DFT results

- yttrium oxytelluride (Y2O2Te) in I4/mmm, No. 139: MACE-MPA-0 (machine-learned potential) average volume per atom 19.3 Å^3/atom